{"compound": "amorphous HfO2 between Pt(111) electrodes", "system": "model's 49 O atoms bonded to three Hf in the amorphous HfO2 in a stack", "method": "PBEsol on r2SCAN geometries", "remark": "atoms' shifts narrowly missed their lab check; one small model of the interface; the stack has a lower, rebuilt form; the shift's zero is unsure by a few tenths of an eV", "mean initial-state O 1s binding-energy shift (relative to the mean line 3 to 5.5 Å from the metal in the amorphous HfO2) [eV]": -0.11, "lowest initial-state O 1s binding-energy shift (relative to the mean line 3 to 5.5 Å from the metal in the amorphous HfO2) [eV]": -0.56, "highest initial-state O 1s binding-energy shift (relative to the mean line 3 to 5.5 Å from the metal in the amorphous HfO2) [eV]": 0.42}
{"compound": "Sn at the Σ19 (116)[1-10] symmetric tilt grain boundary in bcc Mo", "system": "one solute atom per 0.61 nm²", "method": "PBEsol", "remark": "only its sign in r2SCAN was checked against measurements", "Rice-Wang change in the work of separation per solute atom (negative if embrittling) (solute left where the cleavage finds it) [eV]": -1.08}
{"compound": "Si-terminated fluorite CoSi2(111) roughened by a compact island of about half a monolayer of its own atoms", "system": "terminated with the top layer 0.77 Å above the next ((Co)) layer, surface cell area 147 Å²", "method": "r2SCAN", "remark": "not checked against measurements", "fraction of reflected electrons that keep their in-plane wavevector": 0.37, "fraction of electrons reflected into another band": 0.60}
{"compound": "SiH adlayer on the Si-terminated WSi2(112) surface (tetragonal phase)", "system": "supercell area of 1.24 nm²", "method": "r2SCAN+rVV10//rev-vdW-DF2", "remark": "not checked against measurements; the surface itself rearranges", "mean formation energy per adsorbate (2.4 per nm², against SiH4(g) and H2(g)) [eV]": -0.36, "mean formation energy per adsorbate (4.8 per nm², against SiH4(g) and H2(g)) [eV]": -0.33, "mean formation energy per adsorbate (10.5 per nm², against SiH4(g) and H2(g)) [eV]": -0.25, "mean formation energy per adsorbate (12.1 per nm², against SiH4(g) and H2(g)) [eV]": -0.18}
{"compound": "amorphous In-Ga-O with In:Ga = 1:5", "system": "O atom (bonded to 3 Ga; 2.75 Å from the defect) (the higher in coupling of 2 such) at an O vacancy holding one H (charge -1; as H on metal; the missing O was bonded to 3 Ga; nearest metals Ga at 1.6 Å, In at 1.8 Å, Ga at 2.1 Å, Ga at 3.1 Å and Ga at 3.4 Å)", "method": "r2SCAN", "remark": "such values missed their lab check; a learned potential made the glass; metals trap two of the electrons, and in HSE06 such forms are almost never as stable as charge +1", "quadrupole coupling C_Q of ¹⁷O [MHz]": 6.09, "field-gradient asymmetry η": 0.51}
{"compound": "bare Ru(0001) slab", "system": "reaction C5H7O2* + NH3 → Hacac + NH2* at a full inhibitor layer of acetylacetone (enol) (bound by Hacac → C5H7O2* + ½ H2; 2.5 per nm²), at a gas pressure of 10 Pa, in a 1.57 nm² simulation cell", "method": "transition-state theory on r2SCAN+rVV10", "remark": "this method missed its lab check on layers' densities and losses", "Arrhenius activation energy of desorption of the gaseous product (250 °C) [eV]": 1.22, "log10 of the prefactor of desorption of the gaseous product in s⁻¹ (250 °C)": 19.9, "log10 of the rate constant of desorption of the gaseous product in s⁻¹ (250 °C)": 8.2}
{"compound": "pseudomorphic Os on Ni(100)", "method": "RPBE", "remark": "the same calculation in r2SCAN+rVV10 missed its lab check on wetting", "energy per atom to add monolayer 3 from the unstrained bulk metal [eV]": 0.63}
{"compound": "gaseous AsHEt", "system": "name: ethylhydridoarsenic", "method": "ωB97X-D3(BJ)", "zero-point energy [eV]": 1.975}
{"compound": "the reaction CHOH* → CH* + OH* on Pt(111)", "method": "harmonic transition-state theory on optB88-vdW//rev-vdW-DF2", "remark": "the same calculation in rev-vdW-DF2 missed its lab check on barriers", "log10 of the forward rate constant in s⁻¹ (200 °C)": 1.8, "log10 of the forward rate constant in s⁻¹ (300 °C)": 3.8, "log10 of the forward rate constant in s⁻¹ (400 °C)": 5.2, "log10 of the backward rate constant in s⁻¹ (300 °C, per site at unit coverages)": 6.0}
{"compound": "GaN in the NaCl (B1) structure with 12.5% titanium on the metal sites and compensating metal vacancies on 4.17% of them", "system": "zero pressure, one Ga40Ti6N48 SQS", "method": "HSE06 on r2SCAN+rVV10 geometries", "remark": "this method missed its lab check", "computed band gap (counting any defect levels) [eV]": 2.5}
{"compound": "CH3NC(CH3)NCH2 on the Co/Si-terminated (100) surface of CoSi", "method": "r2SCAN+rVV10//rev-vdW-DF2", "remark": "the same calculation in rev-vdW-DF2 missed its lab check; the slab's lower magnetic state isn't used", "adsorption energy (negative if bound) [eV]": -3.41, "formation energy (against CH4(g), NH3(g) and H2(g)) [eV]": 3.50}
{"compound": "reactant complex of the gas-phase reaction Hf(N(CH3)2)4 + Si(NH2)4 → Hf(NHSi(NH2)3)(N(CH3)2)3 + HN(CH3)2", "system": "singlet; second reactant: a molecular model of an amino group; surface modeled: silicon nitride", "method": "ωB97X-D3(BJ)", "Hf-N distance (bond that the reaction breaks) [Å]": 2.33, "Hf-N Mayer bond order (bond that the reaction breaks)": 0.46, "H-N distance (bond that the reaction breaks) [Å]": 1.01, "H-N Mayer bond order (bond that the reaction breaks)": 0.92, "Hf-N distance (bond that the reaction forms) [Å]": 2.42, "Hf-N Mayer bond order (bond that the reaction forms)": 0.39}
{"compound": "zinc-blende SiGe", "space_group": "F-43m, #216", "system": "interstitial boron atom, an ordered alloy, charge 0, spin 1/2, about Cs symmetry, nucleus: Si with 1 B at 1.96 Å and 3 Ge at 2.38 to 2.47 Å, 2.92 Å from the atom with the most spin", "method": "r2SCAN on HSE06 geometries", "remark": "this charge is never the stable one; the isotropic part lacks core polarization", "isotropic ²⁹Si hyperfine coupling a [MHz]": -61.5, "axial ²⁹Si hyperfine coupling b (A∥ = a + 2b) [MHz]": -0.79}
{"compound": "molybdenum disilicide (MoSi2)", "space_group": "I4/mmm, #139", "system": "free-standing 1.65 nm diameter [100] nanowire, longitudinal transport at 300 K, one 51-atom Mo17Si34 unit per period", "method": "RPBE on rescaled r2SCAN geometries", "remark": "not checked against measurements; functionals differ widely on its moments; its moments gain little, and may vanish with more k-points; the k-mesh may miscount a channel", "ballistic conductance [G₀]": 9.07, "ballistic conductance per cross-sectional area [×10¹⁵ S/m²]": 0.324, "ratio to the bulk's ballistic conductance per area": 2.91, "ratio to the bulk's conductivity (at the same constant relaxation time)": 1.32}
{"compound": "the transition state of the gas-phase ligand exchange Pt(acac)2 + SiH2Cl2 → Pt(acac)Cl + SiH2ClOC(CH3)(CHC(CH3)(O))", "system": "singlet path, step 1 of 2; acac: acetylacetonate", "method": "ωB97X-D3(BJ)", "Pt-O distance (bond that the reaction breaks) [Å]": 2.00, "Pt-O Mayer bond order (bond that the reaction breaks)": 0.65, "Si-Cl distance (bond that the reaction breaks) [Å]": 2.11, "Si-Cl Mayer bond order (bond that the reaction breaks)": 0.96, "Pt-Cl distance (bond that the reaction forms) [Å]": 2.64, "Pt-Cl Mayer bond order (bond that the reaction forms)": 0.31}
{"compound": "alpha-antimony(III) telluride", "system": "phosphorus incorporated on the tellurium sublattice, at the 6c position, 3 × Sb at ⟨d⟩ = 3.00 Å", "method": "DD-RSH-CAM", "distance from the P atom to its nearest neighbour, Sb (charge -1) [Å]": 2.62, "displacement of the P atom from the lattice site (charge -1) [Å]": 0.23}
{"compound": "polar dissociation of an isolated WCl3(NH2) molecule to WCl3⁺ and NH2⁻ by electron impact", "method": "r2SCAN-D4//ωB97X-D3(BJ)", "remark": "not checked against measurements; a ground state's spin is unsure", "thermochemical threshold energy at 0 K [eV]": 11.11}
{"compound": "polar orthorhombic (Pca21) HfO2", "system": "(001) film at -1% biaxial strain, uniform polarization reversal with oxygen crossing the cation planes, through Pbcm", "method": "r2SCAN+rVV10", "remark": "this method missed its lab check; real films switch at far lower fields", "intrinsic coercive field from the path's steepest slope (forward) [MV/cm]": 18.1, "intrinsic coercive field from the path's steepest slope (backward) [MV/cm]": 18.1}
{"compound": "hydrogen interstitial defect in amorphous In-Ga-Zn oxide of metal composition In:Ga:Zn = 3:1:2", "system": "mean over samples, E_F = E_c, versus ½H2", "method": "HISS", "remark": "a learned potential made the glass; not checked against measurements", "formation energy at the most stable site (charge +1) [eV]": -0.97, "formation energy at the most stable site (charge -1, counting only the hydride at -1) [eV]": 0.34}
{"compound": "graphene-adsorbed HCOOH (free-standing sheet, no substrate)", "system": "associative (non-dissociative) adsorption at 0.77 nm⁻²", "method": "r2SCAN+rVV10", "deformation energy of the surface [eV]": 0.00, "deformation energy of the adsorbate [eV]": 0.00, "interaction energy of the deformed adsorbate and surface [eV]": -0.25, "nonlocal dispersion term of the adsorption energy [eV]": -0.13, "zero-point energy change on adsorption [eV]": 0.01, "highest harmonic wavenumber of the adsorbate [cm-1]": 3616}
{"compound": "H/Si(001)-(2×1) (fully covered apart from the reacting sites)", "system": "band of the Ge-Si stretch of SiH3 bonded to Ge (mixed with the motion of the slab's own bonds; one mode per cell) at the reacting site after the step Si2H6(g) → SiH3* + SiH3* (at the two atoms of one dimer (bare Si and bare Ge)), 2.4 nm² surface cell", "method": "r2SCAN+rVV10", "remark": "the product may have lower forms", "harmonic wavenumber [cm-1]": 352, "harmonic wavenumber with D in place of H [cm-1]": 338}
{"compound": "interstitial Zn in organosilicate glass (SiCOH) with a methyl-to-Si ratio of 1", "system": "averaged over the lowest-energy site in each cell", "method": "DD-PBE0 on r2SCAN geometries", "remark": "not checked against measurements; the glass is a bond-switching model", "transition level above valence band (+2/0) [eV]": 4.15}
{"compound": "clean AlN(11-20)", "system": "reaction Si (adatom) + Al (top layer) → Si (top layer) + Al (adatom) (incorporation of an adatom), 1.07 nm² cell", "method": "r2SCAN+rVV10", "Bader charge of the Si atom (as an adatom) [e]": 0.03}
{"compound": "gas-phase reaction Si(NMe2)3(OiPr) → SiH(NMe2)3 + Me2CO", "method": "transition-state theory on CCSD(T)//PBE0-D3(BJ)", "remark": "not checked against measurements", "log10 of the high-pressure rate constant in s⁻¹ (200 °C)": -19.7, "log10 of the high-pressure rate constant in s⁻¹ (300 °C)": -14.0, "log10 of the high-pressure rate constant in s⁻¹ (400 °C)": -9.9}
{"compound": "initially bare α-quartz SiO2(0001), closed by siloxane bridges, after adsorbing 0.7 HF per nm²", "system": "1.44 nm² cell", "method": "r2SCAN+rVV10", "remark": "a rebuilt layer, which a real surface needn't reach", "number of broken back bonds in the cell": 1}
{"compound": "Ir adatom on fcc Ir(100)", "system": "bulk-terminated surface", "method": "RPBE", "remark": "not checked against measurements", "formation energy (against the bulk) [eV]": 0.68}
{"compound": "Σ17(334) symmetric grain boundary with a [1-10] tilt axis in FCC Au", "method": "r2SCAN + Landauer transport", "remark": "this method missed its lab check; a lower structure may exist; may depend on the cell's size; the boundary changed form in its last relaxation", "specific resistance [fΩ m²]": 0.186, "mean electron reflection probability [%]": 13.6, "Landauer conductance per area [×10¹⁵ S/m²]": 0.7318}
{"compound": "gaseous GeMe3(SiMe3)", "system": "name: trimethyl(trimethylsilyl)germane", "method": "ωB97M-V//ωB97X-D3(BJ)", "Ge 4p share of the orbital emptied by vertical ionization [%]": 30, "Si 3p share of the orbital emptied by vertical ionization [%]": 27, "C 2p share of the orbital emptied by vertical ionization [%]": 24, "H 1s share of the orbital emptied by vertical ionization [%]": 11, "root-mean-square radius of the orbital emptied by vertical ionization [Å]": 2.1}
{"compound": "HZO (HfZrO4)", "space_group": "Pc, #7", "system": "complex of an interstitial hydrogen atom and an oxygen vacancy, polar orthorhombic phase, Hf and Zr in alternate (001) planes, charge -1, at a 4-fold site of O, C1 symmetry, local vibrational mode: the highest of 2", "method": "r2SCAN", "isotope shift of the harmonic wavenumber (D in place of the defect's H) [cm-1]": -460.1, "harmonic H/D wavenumber ratio (D in place of the defect's H)": 1.405}
{"compound": "bare W(110) slab", "system": "reaction MoO2Cl2 → MoO2Cl* + Cl* at a full inhibitor layer of 3-hexyne (bound by hexyne → C6H9* + ½ H2; 3.4 per nm²), surface cell area 1.48 nm²", "method": "optB88-vdW//r2SCAN+rVV10", "remark": "not checked against measurements", "reaction energy (from the separated reactants to the adsorbed products) [eV]": -1.34}
{"compound": "GaAs (F-43m) with Ge replacing 1.56% of the Ga atoms (3.4×10²⁰ cm⁻³)", "system": "neutral dopants in a periodic supercell, undoped r2SCAN lattice parameters, without SOC", "method": "TASK on r2SCAN geometries", "remark": "not checked against measurements", "energy of the conduction valley at L relative to the band edge (undoped host) [eV]": 0.338}
{"compound": "non-crystalline InGaZnO4", "system": "Zn atom (bonded to 4 O; 2.43 Å from the defect) at interstitial H (charge -1; as a hydroxyl; nearest metals Zn at 2.4 Å, Ga at 2.6 Å, In at 2.6 Å, In at 2.9 Å and Zn at 3.2 Å)", "method": "r2SCAN", "remark": "such values missed their lab check; a learned potential made the glass; it may ionize in a larger cell; metals trap two of the electrons, and in HSE06 such forms are almost never as stable as charge +1; includes a lasting rearrangement of the glass", "quadrupole coupling C_Q of ⁶⁷Zn [MHz]": -22.6, "field-gradient asymmetry η": 0.41}